Relaxed structures from a DFT study of CH4 adsorbed on bare anatase TiO2(001)

They can include metastable forms and reference structures, such as a clean host or a free molecule. Learned potentials proposed many of the starting structures, and made any amorphous part.

A slab (CH4O72Ti36), relaxed in r2SCAN+rVV10 with the first 54 atoms held:
113
Lattice="11.3252 0 0 0 11.3252 0 0 0 25" pbc="T T F"
O 3.769 2.027 5
O 7.544 2.027 5
O 11.319 2.027 5
O 3.769 5.802 5
O 7.544 5.802 5
O 11.319 5.802 5
O 3.769 9.577 5
O 7.544 9.577 5
O 11.319 9.577 5
Ti 3.769 3.681 5.552
Ti 7.544 3.681 5.552
Ti 11.319 3.681 5.552
Ti 3.769 7.456 5.552
Ti 7.544 7.456 5.552
Ti 11.319 7.456 5.552
Ti 3.769 11.231 5.552
Ti 7.544 11.231 5.552
Ti 11.319 11.231 5.552
O 1.882 0.134 5.915
O 5.657 0.134 5.915
O 9.432 0.134 5.915
O 1.882 3.909 5.915
O 5.657 3.909 5.915
O 9.432 3.909 5.915
O 1.882 7.684 5.915
O 5.657 7.684 5.915
O 9.432 7.684 5.915
O 3.769 3.637 7.476
O 7.544 3.637 7.476
O 11.319 3.637 7.476
O 3.769 7.412 7.476
O 7.544 7.412 7.476
O 11.319 7.412 7.476
O 3.769 11.187 7.476
O 7.544 11.187 7.476
O 11.319 11.187 7.476
Ti 1.881 3.761 7.87
Ti 5.657 3.761 7.87
Ti 9.432 3.761 7.87
Ti 1.881 7.536 7.87
Ti 5.657 7.536 7.87
Ti 9.432 7.536 7.87
Ti 1.881 11.311 7.87
Ti 5.657 11.311 7.87
Ti 9.432 11.311 7.87
O 1.881 1.839 8.29
O 5.657 1.839 8.29
O 9.432 1.839 8.29
O 1.881 5.614 8.29
O 5.657 5.614 8.29
O 9.432 5.614 8.29
O 1.881 9.389 8.29
O 5.657 9.389 8.29
O 9.432 9.389 8.29
O 1.88 3.725 9.857
O 5.658 3.725 9.857
O 9.431 3.726 9.857
O 1.883 7.502 9.856
O 5.653 7.502 9.856
O 9.432 7.502 9.856
O 1.881 11.277 9.857
O 5.656 11.277 9.857
O 9.431 11.276 9.857
Ti 1.88 1.875 10.278
Ti 5.659 1.875 10.279
Ti 9.431 1.874 10.276
Ti 1.881 5.65 10.275
Ti 9.431 5.649 10.276
Ti 5.656 5.65 10.275
Ti 1.882 9.425 10.275
Ti 5.655 9.425 10.275
Ti 9.431 9.424 10.275
O 3.769 1.748 10.673
O 7.544 1.746 10.674
O 11.319 1.746 10.674
O 3.768 5.518 10.667
O 7.543 5.525 10.666
O 11.319 5.524 10.667
O 3.768 9.297 10.669
O 7.544 9.294 10.667
O 11.319 9.295 10.668
O 1.879 2.024 12.236
O 5.66 2.022 12.237
O 9.431 2.025 12.227
O 1.883 5.804 12.229
O 5.654 5.806 12.229
O 9.431 5.805 12.229
O 1.881 9.575 12.231
O 5.656 9.574 12.23
O 9.432 9.572 12.23
Ti 3.769 1.794 12.594
Ti 7.548 1.789 12.6
Ti 11.317 1.791 12.598
Ti 3.769 5.57 12.591
Ti 7.543 5.577 12.591
Ti 11.319 5.578 12.59
Ti 3.768 9.345 12.593
Ti 7.543 9.344 12.59
Ti 11.319 9.343 12.59
O 3.769 0.142 13.149
O 7.544 0.131 13.137
O 11.317 0.136 13.143
O 3.769 3.918 13.147
O 7.539 3.928 13.142
O 11.32 3.927 13.148
O 3.768 7.695 13.148
O 11.32 7.691 13.149
O 7.543 7.693 13.151
H 9.474 1.156 15.027
H 9.898 2.899 15.073
C 9.316 2.104 15.54
H 8.26 2.376 15.5
H 9.611 1.998 16.583

A slab (CH4O72Ti36), relaxed in r2SCAN+rVV10 with the first 54 atoms held:
113
Lattice="11.3252 0 0 0 11.3252 0 0 0 25" pbc="T T F"
O 3.769 2.027 5
O 7.544 2.027 5
O 11.319 2.027 5
O 3.769 5.802 5
O 7.544 5.802 5
O 11.319 5.802 5
O 3.769 9.577 5
O 7.544 9.577 5
O 11.319 9.577 5
Ti 3.769 3.681 5.552
Ti 7.544 3.681 5.552
Ti 11.319 3.681 5.552
Ti 3.769 7.456 5.552
Ti 7.544 7.456 5.552
Ti 11.319 7.456 5.552
Ti 3.769 11.231 5.552
Ti 7.544 11.231 5.552
Ti 11.319 11.231 5.552
O 1.882 0.134 5.915
O 5.657 0.134 5.915
O 9.432 0.134 5.915
O 1.882 3.909 5.915
O 5.657 3.909 5.915
O 9.432 3.909 5.915
O 1.882 7.684 5.915
O 5.657 7.684 5.915
O 9.432 7.684 5.915
O 3.769 3.637 7.476
O 7.544 3.637 7.476
O 11.319 3.637 7.476
O 3.769 7.412 7.476
O 7.544 7.412 7.476
O 11.319 7.412 7.476
O 3.769 11.187 7.476
O 7.544 11.187 7.476
O 11.319 11.187 7.476
Ti 1.881 3.761 7.87
Ti 5.657 3.761 7.87
Ti 9.432 3.761 7.87
Ti 1.881 7.536 7.87
Ti 5.657 7.536 7.87
Ti 9.432 7.536 7.87
Ti 1.881 11.311 7.87
Ti 5.657 11.311 7.87
Ti 9.432 11.311 7.87
O 1.881 1.839 8.29
O 5.657 1.839 8.29
O 9.432 1.839 8.29
O 1.881 5.614 8.29
O 5.657 5.614 8.29
O 9.432 5.614 8.29
O 1.881 9.389 8.29
O 5.657 9.389 8.29
O 9.432 9.389 8.29
O 1.88 3.725 9.857
O 5.658 3.725 9.857
O 9.433 3.726 9.857
O 1.885 7.502 9.856
O 5.655 7.501 9.857
O 9.431 7.502 9.856
O 1.881 11.277 9.857
O 5.657 11.277 9.857
O 9.431 11.276 9.857
Ti 1.879 1.875 10.279
Ti 5.658 1.875 10.278
Ti 9.432 1.875 10.276
Ti 5.657 5.65 10.275
Ti 9.432 5.65 10.276
Ti 1.882 5.65 10.275
Ti 1.883 9.425 10.275
Ti 5.656 9.425 10.275
Ti 9.432 9.424 10.275
O 3.769 1.747 10.673
O 7.544 1.747 10.673
O 11.319 1.746 10.674
O 3.77 5.518 10.668
O 7.544 5.522 10.667
O 11.32 5.526 10.666
O 3.77 9.297 10.668
O 7.544 9.294 10.668
O 11.32 9.294 10.667
O 1.879 2.023 12.237
O 5.659 2.025 12.236
O 9.432 2.023 12.227
O 1.884 5.806 12.229
O 5.656 5.802 12.23
O 9.431 5.806 12.229
O 1.883 9.573 12.23
O 5.657 9.575 12.231
O 9.431 9.572 12.23
Ti 3.769 1.794 12.594
Ti 7.546 1.792 12.598
Ti 11.316 1.788 12.601
Ti 3.769 5.569 12.591
Ti 7.544 5.575 12.59
Ti 11.321 5.579 12.59
Ti 3.77 9.345 12.593
Ti 7.544 9.342 12.59
Ti 11.32 9.344 12.59
O 3.769 0.142 13.149
O 7.544 0.137 13.145
O 11.321 0.13 13.137
O 3.768 3.918 13.147
O 7.548 3.924 13.149
O 11.321 3.929 13.142
O 3.771 7.694 13.148
O 7.543 7.691 13.148
O 11.32 7.694 13.151
H 9.358 2.916 14.938
H 9.144 1.146 15.13
C 9.608 2.043 15.539
H 10.691 1.905 15.553
H 9.266 2.197 16.56

A slab (CH4O72Ti36), relaxed in r2SCAN+rVV10 with the first 54 atoms held:
113
Lattice="11.3252 0 0 0 11.3252 0 0 0 25" pbc="T T F"
O 3.769 2.027 5
O 7.544 2.027 5
O 11.319 2.027 5
O 3.769 5.802 5
O 7.544 5.802 5
O 11.319 5.802 5
O 3.769 9.577 5
O 7.544 9.577 5
O 11.319 9.577 5
Ti 3.769 3.681 5.552
Ti 7.544 3.681 5.552
Ti 11.319 3.681 5.552
Ti 3.769 7.456 5.552
Ti 7.544 7.456 5.552
Ti 11.319 7.456 5.552
Ti 3.769 11.231 5.552
Ti 7.544 11.231 5.552
Ti 11.319 11.231 5.552
O 1.882 0.134 5.915
O 5.657 0.134 5.915
O 9.432 0.134 5.915
O 1.882 3.909 5.915
O 5.657 3.909 5.915
O 9.432 3.909 5.915
O 1.882 7.684 5.915
O 5.657 7.684 5.915
O 9.432 7.684 5.915
O 3.769 3.637 7.476
O 7.544 3.637 7.476
O 11.319 3.637 7.476
O 3.769 7.412 7.476
O 7.544 7.412 7.476
O 11.319 7.412 7.476
O 3.769 11.187 7.476
O 7.544 11.187 7.476
O 11.319 11.187 7.476
Ti 1.881 3.761 7.87
Ti 5.657 3.761 7.87
Ti 9.432 3.761 7.87
Ti 1.881 7.536 7.87
Ti 5.657 7.536 7.87
Ti 9.432 7.536 7.87
Ti 1.881 11.311 7.87
Ti 5.657 11.311 7.87
Ti 9.432 11.311 7.87
O 1.881 1.839 8.29
O 5.657 1.839 8.29
O 9.432 1.839 8.29
O 1.881 5.614 8.29
O 5.657 5.614 8.29
O 9.432 5.614 8.29
O 1.881 9.389 8.29
O 5.657 9.389 8.29
O 9.432 9.389 8.29
O 1.88 3.725 9.857
O 5.658 3.725 9.858
O 9.431 3.726 9.857
O 1.884 7.502 9.856
O 5.654 7.502 9.856
O 9.432 7.502 9.856
O 1.881 11.277 9.857
O 5.657 11.277 9.857
O 9.431 11.276 9.857
Ti 1.879 1.875 10.279
Ti 5.658 1.875 10.279
Ti 9.431 1.875 10.276
Ti 9.431 5.65 10.276
Ti 1.882 5.65 10.275
Ti 5.656 5.65 10.275
Ti 1.882 9.425 10.275
Ti 5.655 9.425 10.275
Ti 9.431 9.424 10.275
O 3.769 1.748 10.673
O 7.544 1.747 10.675
O 11.319 1.747 10.674
O 3.769 5.518 10.667
O 7.543 5.525 10.666
O 11.32 5.524 10.666
O 3.769 9.298 10.668
O 7.544 9.294 10.667
O 11.319 9.294 10.667
O 1.878 2.022 12.237
O 5.659 2.022 12.237
O 9.431 2.025 12.228
O 1.883 5.806 12.229
O 5.654 5.806 12.229
O 9.431 5.804 12.228
O 1.881 9.574 12.23
O 5.656 9.573 12.23
O 9.431 9.571 12.23
Ti 3.769 1.794 12.594
Ti 7.547 1.788 12.6
Ti 11.316 1.789 12.6
Ti 3.769 5.57 12.591
Ti 7.543 5.578 12.59
Ti 11.32 5.578 12.59
Ti 3.769 9.345 12.593
Ti 7.543 9.342 12.589
Ti 11.32 9.342 12.589
O 3.769 0.141 13.149
O 7.545 0.13 13.138
O 11.318 0.131 13.139
O 3.769 3.918 13.146
O 7.539 3.928 13.146
O 11.324 3.928 13.146
O 3.769 7.694 13.149
O 11.32 7.691 13.15
O 7.543 7.691 13.15
H 9.428 1.126 14.956
H 8.52 2.635 15.289
H 10.281 2.674 15.259
C 9.418 2.06 15.518
H 9.441 1.834 16.582
